Computed values

- reduced-density amorphous InGaZnO<sub>4</sub> (ρ = 4.75 g cm⁻³), O atom (bonded to 2 In and 1 Ga; 3.57 Å from the defect) at interstitial H (charge -1; as H on metal; nearest metals In at 1.7 Å, Ga at 2.8 Å, Ga at 3.5 Å and Zn at 3.7 Å): LAK on r²SCAN geometries (remark: such values missed their lab check; a learned potential made the glass; usually not the lowest form at this charge) ¹⁷O quadrupolar coupling constant C_Q 4.40 MHz